Simulation summary

BaHgBi (P63/mmc); MACE-MPA-0 (machine-learned potential); elastic constant C44: 10.42 GPa; Poisson's ratio (Hill average): 0.418; longitudinal speed of sound in a polycrystal: 1.956 km/s; transverse speed of sound in a polycrystal: 0.735 km/s; elastic Debye temperature: 74.44 K
Cr7Ga (I4/mmm); SevenNet-0 (machine-learned potential); elastic constant C44: 19.49 GPa; Poisson's ratio (Hill average): 0.418; longitudinal speed of sound in a polycrystal: 4.779 km/s; transverse speed of sound in a polycrystal: 1.791 km/s; elastic Debye temperature: 264.4 K
In4GeS3 (I4/mmm); MACE-MPA-0 (machine-learned potential); elastic constant C44: 20.43 GPa; Poisson's ratio (Hill average): 0.316; longitudinal speed of sound in a polycrystal: 4.149 km/s; transverse speed of sound in a polycrystal: 2.151 km/s; elastic Debye temperature: 253.3 K
Ba2SrIn3Ge3H3 (R3); MACE-MPA-0 (machine-learned potential); elastic constant C44: 30.06 GPa; Poisson's ratio (Hill average): 0.234; longitudinal speed of sound in a polycrystal: 3.519 km/s; transverse speed of sound in a polycrystal: 2.072 km/s; elastic Debye temperature: 239.9 K